DFT results

crystal & symmetry & case & theory & effective mass of electrons [m_0] \\
\hline
thorium(IV) phosphide & I-43d & - & HSE06 with spin-orbit coupling where it matters, over all directions & 0.31 \\
CuSi2P3 & P31 & - & r2SCAN+rVV10, without spin-orbit coupling, over all directions & 0.38 \\
GaAlGeSiAs2 & P63mc & - & HSE06 with spin-orbit coupling where it matters, over all directions & 0.36 \\
K2NbO6Sb & Fm-3m & carriers: electrons & HSE06 with spin-orbit coupling where it matters, over all directions & 0.35 \\
CaYZnGaAs2O2 & R3m & - & HSE06 with spin-orbit coupling where it matters, over all directions & 0.15 \\
Ni2SiO6 & P-31m & - & r2SCAN, without spin-orbit coupling, over all directions & 0.57 \\
F2O3TaTl & Cc & - & r2SCAN, without spin-orbit coupling, over all directions & 0.70 \\
GeOsS & Pmn21 & - & HSE06 with spin-orbit coupling where it matters, over all directions & 0.67 \\
GeRhTa & F-43m & - & HSE06 with spin-orbit coupling where it matters, over all directions & 0.32 \\
GeIn2Se & I-42d & carriers: electrons & HSE06 with spin-orbit coupling where it matters, over all directions & 0.03 \\
BeLiSb & R3m & - & HSE06 with spin-orbit coupling where it matters & 0.38 \\
Be2Te3Zn & Cc & - & HSE06 with spin-orbit coupling where it matters, over all directions & 0.41 \\